Lu2Sn2O7 (Fd-3m)
functional: DFT-r2SCAN
mean atomic volume: 12.5 Å3/atom

Sc-Ru-Ga compound Sc₆RuGa₂ (P-62m, hexagonal)
functional: HSE12
average DOS within approximately ±0.2 eV of the Fermi level: 0.389 states/eV per atom

Sc2CF2, neutral F vacancy in a sheet, 35-atom cell
functional: GAM
largest single-site spin moment (m_max): 0.086 μB

β1-trinickel silicide, arsenic-for-nickel substitution (As_Ni), 1 out of 24
functional: r2SCAN+rVV10
average DOS within approximately ±0.4 eV of the Fermi level: 0.563 states/eV per atom